Simulation summary

Calculations on a C-on-O substitution complexed with a Ta-on-Hf substitution in monoclinic hafnium oxide with HSE06 (remark: C_O–Ta_Hf(+7) may not be converged; the host may rearrange around C_O(+6); C_O(+6) may not be converged) yield a pair binding energy for Fermi level at the host's own trapped hole's level (isolated defects minus complex) of -1.99 eV.